Computed values

formula  case  functional  remark  result
the reaction Ir(C2H4)2(acac)* → Ir(C2H4)2* + acac* on Ir(100)  acac: acetylacetonate  harmonic transition-state theory on RPBE//rev-vdW-DF2  it probably has a faster way to split; DFT didn't follow the whole path  log10 k_fwd (s⁻¹) at 200 °C 11.5; log10 k_fwd (s⁻¹) at 300 °C 11.9; log10 k_fwd (s⁻¹) at 400 °C 12.1; log₁₀ of the surface reaction probability per collision from the gas phase at 300 °C -2.0
reaction Cu(P(CH3)3)(Cp)* → Cu(Cp)* + P(CH3)3* on Al/Cu-terminated η2-CuAl(001) (axes b < c < a)  -  harmonic transition-state theory on RPBE//rev-vdW-DF2  -  log10 k_fwd (s⁻¹) at 200 °C 10.2; log10 k_fwd (s⁻¹) at 300 °C 10.6; log10 k_fwd (s⁻¹) at 400 °C 10.8; 300 °C reverse rate constant per site at unit coverages, log10(k/s⁻¹) 3.3; log₁₀ of the surface reaction probability per collision from the gas phase at 300 °C -4.9
elementary step *MoOI₂ → *MoI₂ + *O on tetragonal-phase MoSi₂(110) with mixed Mo/Si termination  -  harmonic transition-state theory on RPBE//rev-vdW-DF2  -  log10 k_fwd (s⁻¹) at 200 °C 3.5; log10 k_fwd (s⁻¹) at 300 °C 5.2; log10 k_fwd (s⁻¹) at 400 °C 6.4; 300 °C reverse rate constant per site at unit coverages, log10(k/s⁻¹) 7.2
the reaction SiHCl3* → SiHCl2* + Cl* on Si/Ti-terminated Ti5Si3(0001)  -  harmonic transition-state theory on rev-vdW-DF2  this method missed its lab check on barriers; the program warned about an electronic state; the saddle has no imaginary mode on a rigid slab; the barrier may be too low, as DFT didn't follow the whole path; it probably has a faster way to split  log10 k_fwd (s⁻¹) at 200 °C 12.3; log10 k_fwd (s⁻¹) at 300 °C 12.4; log10 k_fwd (s⁻¹) at 400 °C 12.5; 300 °C reverse rate constant per site at unit coverages, log10(k/s⁻¹) -4.2
SiH₂Cl₂* → SiHCl₂* + H* on Si-precovered Co/Si-terminated CoSi(100) (13.7 Si/nm²)  1.17 nm² cell  harmonic transition-state theory on rev-vdW-DF2  this method missed its lab check on clean surfaces' barriers  log10 k_fwd (s⁻¹) at 200 °C 8.1; log10 k_fwd (s⁻¹) at 300 °C 8.8; log10 k_fwd (s⁻¹) at 400 °C 9.3; 300 °C reverse rate constant per site at unit coverages, log10(k/s⁻¹) 1.0; log₁₀ of the surface reaction probability per collision from the gas phase at 300 °C -3.6
reaction Cu(iPr-amd)* → Cu(CH3CH(CH2)NC(CH3)NCH(CH3)CH3)* + H* on Al-terminated θ-CuAl2(001) precovered with 0.5 iPr-amd per nm²  1.83 nm² cell, iPr-amd: N,N'-diisopropylacetamidinate  harmonic transition-state theory on optB88-vdW//rev-vdW-DF2  the same calculation in rev-vdW-DF2 missed its lab check on clean surfaces' barriers; the surface itself rearranges; may be too fast, as any rise to the separated fragments isn't counted  log10 k_fwd (s⁻¹) at 200 °C -2.1; log10 k_fwd (s⁻¹) at 300 °C 0.3; log10 k_fwd (s⁻¹) at 400 °C 2.1; log10 of the reactive sticking coefficient at 300 °C, neglecting site blocking by the layer 0.0
elementary step CF₃* + * → CF₂* + F* on Rh(100)  -  harmonic transition-state theory on optB88-vdW//rev-vdW-DF2  the same calculation in rev-vdW-DF2 missed its lab check on barriers  log10 k_fwd (s⁻¹) at 200 °C 9.7; log10 k_fwd (s⁻¹) at 300 °C 10.3; log10 k_fwd (s⁻¹) at 400 °C 10.7; 300 °C reverse rate constant per site at unit coverages, log10(k/s⁻¹) 5.2
dissociation of adsorbed SiBr into adsorbed Br and adsorbed Si on the Si-terminated Mo₅Si₃(110) surface  -  harmonic transition-state theory on optB88-vdW//rev-vdW-DF2  the same calculation in rev-vdW-DF2 missed its lab check on barriers  log10 k_fwd (s⁻¹) at 200 °C 4.7; log10 k_fwd (s⁻¹) at 300 °C 6.1; log10 k_fwd (s⁻¹) at 400 °C 7.1; 300 °C reverse rate constant per site at unit coverages, log10(k/s⁻¹) 4.5
decomposition of adsorbed SiI to I and Si adatoms over cobalt/silicon-terminated CoSi₂(110)  -  harmonic transition-state theory on RPBE//rev-vdW-DF2  -  log10 k_fwd (s⁻¹) at 200 °C 5.1; log10 k_fwd (s⁻¹) at 300 °C 6.4; log10 k_fwd (s⁻¹) at 400 °C 7.3; 300 °C reverse rate constant per site at unit coverages, log10(k/s⁻¹) 9.1
the reaction Al(CH3CH(CH2)CH3)2(Cp)* → Al(CH3CH(CH2)CH3)(Cp)* + CH3CH(CH2)CH3* on Al-terminated D023-ZrAl3(110)  -  harmonic transition-state theory on r²SCAN+rVV10//rev-vdW-DF2  the same calculation in rev-vdW-DF2 missed its lab check on barriers  log10 k_fwd (s⁻¹) at 200 °C 11.9; log10 k_fwd (s⁻¹) at 300 °C 12.0; log10 k_fwd (s⁻¹) at 400 °C 12.1; 300 °C reverse rate constant per site at unit coverages, log10(k/s⁻¹) 7.1; log₁₀ of the surface reaction probability per collision from the gas phase at 300 °C 0.0
N₂H₄* dissociation to 2 NH₂* on the Mo(110) surface covered with 12.5 CO per nm²  1.12 nm² cell  harmonic transition-state theory on r²SCAN+rVV10//rev-vdW-DF2  the same calculation in rev-vdW-DF2 missed its lab check on clean surfaces' barriers  log10 k_fwd (s⁻¹) at 200 °C -2.2; log10 k_fwd (s⁻¹) at 300 °C 0.6; log10 k_fwd (s⁻¹) at 400 °C 2.5; 300 °C reverse rate constant per site at unit coverages, log10(k/s⁻¹) -16.1
reaction AlCpI* → AlI* + (Cp)* on Al-terminated NiAl(100)  -  harmonic transition-state theory on RPBE//rev-vdW-DF2  an adsorbate's ring lies on the surface, and has nearly left its metal; the barrier may be far too high, as the path may not begin at the reactant's lowest pose; further bonds break past the saddle  log10 k_fwd (s⁻¹) at 200 °C 8.5; log10 k_fwd (s⁻¹) at 300 °C 9.3; log10 k_fwd (s⁻¹) at 400 °C 9.9
elementary step CH₃CH₂I* → CH₂CH₂I* + H* on CO-covered Ru(0001) with 9.8 preadsorbed CO per nm²  1.02 nm² cell  harmonic transition-state theory on optB88-vdW//rev-vdW-DF2  the same calculation in rev-vdW-DF2 missed its lab check on clean surfaces' barriers; only an estimate, as no saddle converged; further bonds break past the saddle  log10 k_fwd (s⁻¹) at 200 °C -0.5; log10 k_fwd (s⁻¹) at 300 °C 1.7; log10 k_fwd (s⁻¹) at 400 °C 3.2
reaction Al(CH2CHCH2)(N(CH3)2)* → Al(N(CH3)2)* + CH2CHCH2* on Al-terminated Ni2Al3(10-11)  -  harmonic transition-state theory on rev-vdW-DF2  this method missed its lab check on barriers; the barrier may be too low, as DFT didn't follow the whole path  log10 k_fwd (s⁻¹) at 200 °C 2.5; log10 k_fwd (s⁻¹) at 300 °C 4.4; log10 k_fwd (s⁻¹) at 400 °C 5.8; 300 °C reverse rate constant per site at unit coverages, log10(k/s⁻¹) 5.1
decomposition of SiH₄* to SiH₃* + H* over silicon-terminated tetragonal WSi₂(112) with preadsorbed tungsten (18.5 atoms/nm²)  1.24 nm² cell  harmonic transition-state theory on optB88-vdW//rev-vdW-DF2  the same calculation in rev-vdW-DF2 missed its lab check on clean surfaces' barriers; an adsorbed state may be short-lived; it may split as it lands; the surface itself rearranges; the layer rearranges into a higher form than its reference, and a lower one may exist; the layer is metastable; only an estimate, as no saddle converged  log10 k_fwd (s⁻¹) at 200 °C 8.8; log10 k_fwd (s⁻¹) at 300 °C 9.5; log10 k_fwd (s⁻¹) at 400 °C 10.0
reaction Pt(CH3)3(Cp)* → Pt(CH3)3* + (Cp)* on Pt(111)  -  harmonic transition-state theory on RPBE//rev-vdW-DF2  only an estimate, as no saddle converged; the reactant is unbound in this method, so this means little  log10 k_fwd (s⁻¹) at 200 °C 3.7; log10 k_fwd (s⁻¹) at 300 °C 5.3; log10 k_fwd (s⁻¹) at 400 °C 6.4
dissociation of adsorbed SiH₃Cl into adsorbed SiH₃ and adsorbed Cl on Ni-terminated δ-Ni₂Si(100), axes ordered b < a < c, at a CO precoverage of 5.7 nm⁻²  1.05 nm² cell  harmonic transition-state theory on r²SCAN+rVV10//rev-vdW-DF2  the same calculation in rev-vdW-DF2 missed its lab check on clean surfaces' barriers; the layer rearranges into a higher form than its reference, and a lower one may exist; it may split as it lands; the barrier may be too high, as the path starts above the reactants' lowest state; no saddle was found on the path  log10 k_fwd (s⁻¹) at 200 °C 3.2; log10 k_fwd (s⁻¹) at 300 °C 5.1; log10 k_fwd (s⁻¹) at 400 °C 6.4
reaction Ti(N(CH3)2)2Cl2* → Ti(N(CH3)2)2Cl* + Cl* on Al-terminated Al3Ti(110) precovered with 17.1 Al per nm²  1.4 nm² cell  harmonic transition-state theory on RPBE//rev-vdW-DF2  may be too fast, as any rise to the separated fragments isn't counted; the reactant is unbound in this method, so this means little  log10 k_fwd (s⁻¹) at 200 °C 11.7; log10 k_fwd (s⁻¹) at 300 °C 12.0; log10 k_fwd (s⁻¹) at 400 °C 12.2
reaction Hf(CH3)2(Cp)* → Hf(CH3)(Cp)* + CH3* on Hf/N-terminated HfN(100)  -  harmonic transition-state theory on RPBE//rev-vdW-DF2  the saddle has no imaginary mode on a rigid slab  log10 k_fwd (s⁻¹) at 200 °C 5.1; log10 k_fwd (s⁻¹) at 300 °C 6.4; log10 k_fwd (s⁻¹) at 400 °C 7.3; 300 °C reverse rate constant per site at unit coverages, log10(k/s⁻¹) 4.6
Co(CH₃N(CH₃)CH₂CHN(CH₃)CH₃)Cl₂(ads) → CoCl₂(ads) + CH₃N(CH₃)CH₂CHN(CH₃)CH₃(ads) on Co(0001)  -  harmonic transition-state theory on rev-vdW-DF2  this method missed its lab check on barriers  log10 k_fwd (s⁻¹) at 200 °C 11.7; log10 k_fwd (s⁻¹) at 300 °C 11.8; log10 k_fwd (s⁻¹) at 400 °C 12.0
the reaction Ru(dmbd)(CO)3* → Ru(dmbd)(CO)2* + CO* on Al-terminated RuAl(100) precovered with 14.9 Al per nm²  1.61 nm² cell, dmbd: 2,3-dimethylbutadiene  harmonic transition-state theory on r²SCAN+rVV10//rev-vdW-DF2  the same calculation in rev-vdW-DF2 missed its lab check on clean surfaces' barriers; the surface itself rearranges; an adsorbed state may be short-lived; the saddle has no imaginary mode on a rigid slab; the layer is metastable; the saddle is mainly another motion than the bond's breaking; may be too fast, as any rise to the separated fragments isn't counted  log10 k_fwd (s⁻¹) at 200 °C 3.9; log10 k_fwd (s⁻¹) at 300 °C 5.4; log10 k_fwd (s⁻¹) at 400 °C 6.5
reaction Ni(tmeda)Cl2* + Si* → Ni(tmeda)Cl* + SiCl* on Ni/Si-terminated NiSi(111) precovered with 2.6 Si per nm²  1.54 nm² cell, tmeda: tetramethylethylenediamine  harmonic transition-state theory on r²SCAN+rVV10//rev-vdW-DF2  the same calculation in rev-vdW-DF2 missed its lab check on clean surfaces' barriers; an adsorbed state may be short-lived; may be too fast, as any rise to the separated fragments isn't counted; further bonds break past the saddle  lg(kf/s⁻¹) at 200 °C, site-normalised, unit coverages 4.2; lg(kf/s⁻¹) at 300 °C, site-normalised, unit coverages 5.7; lg(kf/s⁻¹) at 400 °C, site-normalised, unit coverages 6.7
reaction Pt(CH3)3(Cp)* → Pt(CH2)(CH3)2(Cp)* + H* on Si-terminated PtSi(011) (axes b < a < c) precovered with 15.8 Si per nm²  1.58 nm² cell  harmonic transition-state theory on rev-vdW-DF2  this method missed its lab check on clean surfaces' barriers; the search may have missed a lower arrangement of the layer; may be too fast, as any rise to the separated fragments isn't counted  log10 k_fwd (s⁻¹) at 200 °C -5.3; log10 k_fwd (s⁻¹) at 300 °C -2.2; log10 k_fwd (s⁻¹) at 400 °C 0.0; log₁₀ of the surface reaction probability per collision from the gas phase at 300 °C -15.0
dissociation of adsorbed SiCl₂F into adsorbed SiClF and Cl on Si/Ti-terminated C54 TiSi₂(131) (a < b < c setting)  -  harmonic transition-state theory on rev-vdW-DF2  this method missed its lab check on barriers  log10 k_fwd (s⁻¹) at 200 °C 12.1; log10 k_fwd (s⁻¹) at 300 °C 12.2; log10 k_fwd (s⁻¹) at 400 °C 12.3; 300 °C reverse rate constant per site at unit coverages, log10(k/s⁻¹) 5.7
the reaction SiH2I2* → SiHI2* + H* on Si-terminated IrSi(011) (axes b < a < c) precovered with 5.1 F per nm²  1.57 nm² cell  harmonic transition-state theory on RPBE//rev-vdW-DF2  it may split as it lands; the saddle is mainly another motion than the bond's breaking; the reactant is unbound in this method, so this means little  log10 k_fwd (s⁻¹) at 200 °C 12.4; log10 k_fwd (s⁻¹) at 300 °C 12.4; log10 k_fwd (s⁻¹) at 400 °C 12.3
loss of SiH₃ from adsorbed Si₃H₈, giving SiH₃SiH₂* and SiH₃*, on Si-terminated NbSi₂(101̄2) already carrying 3.9 N(CH₃)₂ per nm²  1.53 nm² cell  harmonic transition-state theory on r²SCAN+rVV10//rev-vdW-DF2  the same calculation in rev-vdW-DF2 missed its lab check on clean surfaces' barriers; an adsorbed state may be short-lived; it may split as it lands; the surface itself rearranges; the layer rearranges into a higher form than its reference, and a lower one may exist; only an estimate, as no saddle converged  log10 k_fwd (s⁻¹) at 200 °C 4.4; log10 k_fwd (s⁻¹) at 300 °C 5.1; log10 k_fwd (s⁻¹) at 400 °C 5.6
reaction H₂* → 2 H* on Si-terminated Mo₃Si(110) precovered with 8.9 Cl per nm²  1.35 nm² cell  harmonic transition-state theory on optB88-vdW//rev-vdW-DF2  the same calculation in rev-vdW-DF2 missed its lab check on clean surfaces' barriers; the saddle has no imaginary mode on a rigid slab; the saddle is mainly another motion than the bond's breaking  log10 k_fwd (s⁻¹) at 200 °C 3.2; log10 k_fwd (s⁻¹) at 300 °C 4.2; log10 k_fwd (s⁻¹) at 400 °C 4.9; 300 °C reverse rate constant per site at unit coverages, log10(k/s⁻¹) 5.7; log10 of the reactive sticking coefficient at 300 °C, neglecting site blocking by the layer -7.0
reaction NiCp(NO)* → Ni(NO)* + (Cp)* on Ni(111)  -  harmonic transition-state theory on rev-vdW-DF2  this method missed its lab check on barriers; only an estimate, as no saddle converged  log10 k_fwd (s⁻¹) at 200 °C 6.8; log10 k_fwd (s⁻¹) at 300 °C 7.7; log10 k_fwd (s⁻¹) at 400 °C 8.4; log₁₀ of the surface reaction probability per collision from the gas phase at 300 °C 0.0
Si₂Cl₆* → SiCl₂SiCl₃* + Cl* over Si-terminated TaSi₂(101̄2) in the presence of 6.5 CH₃ per nm²  1.53 nm² cell  harmonic transition-state theory on optB88-vdW//rev-vdW-DF2  the same calculation in rev-vdW-DF2 missed its lab check on clean surfaces' barriers; the surface itself rearranges; the barrier may be too low, as DFT didn't follow the whole path; may be too fast, as any rise to the separated fragments isn't counted  log10 k_fwd (s⁻¹) at 200 °C 6.9; log10 k_fwd (s⁻¹) at 300 °C 8.0; log10 k_fwd (s⁻¹) at 400 °C 8.8; log10 of the reactive sticking coefficient at 300 °C, neglecting site blocking by the layer -3.4
reaction NiCp(NO)* → Ni(cyclo[CCHCHCHCH])(NO)* + H* on Si-terminated NiSi2(111) precovered with 5.2 I per nm²  1.15 nm² cell  harmonic transition-state theory on optB88-vdW//rev-vdW-DF2  the same calculation in rev-vdW-DF2 missed its lab check on clean surfaces' barriers; an adsorbed state may be short-lived; may be too fast, as any rise to the separated fragments isn't counted  log10 k_fwd (s⁻¹) at 200 °C 1.4; log10 k_fwd (s⁻¹) at 300 °C 3.6; log10 k_fwd (s⁻¹) at 400 °C 5.2
reaction ScCp2Cl* → Sc(cyclo[CCHCHCHCH])CpCl* + H* on Al/Sc-terminated Al3Sc(111) precovered with 10.3 Sc per nm²  2.03 nm² cell  harmonic transition-state theory on r²SCAN+rVV10//rev-vdW-DF2  the same calculation in rev-vdW-DF2 missed its lab check on clean surfaces' barriers; the program warned about an electronic state; an adsorbed state may be short-lived; it may split as it lands; the surface itself rearranges; may be too fast, as any rise to the separated fragments isn't counted  log10 k_fwd (s⁻¹) at 200 °C 13.0; log10 k_fwd (s⁻¹) at 300 °C 13.1; log10 k_fwd (s⁻¹) at 400 °C 13.1
reaction Hf(CH3O)(MeCp)2(CH3)* + H* → Hf(CH3O)(MeCp)2* + CH4* on Si-terminated HfSi(210) (axes b < c < a)  -  harmonic transition-state theory on RPBE//rev-vdW-DF2  -  lg(kf/s⁻¹) at 200 °C, site-normalised, unit coverages -0.7; lg(kf/s⁻¹) at 300 °C, site-normalised, unit coverages 2.0; lg(kf/s⁻¹) at 400 °C, site-normalised, unit coverages 3.9; 300 °C reverse rate constant per site at unit coverages, log10(k/s⁻¹) -7.7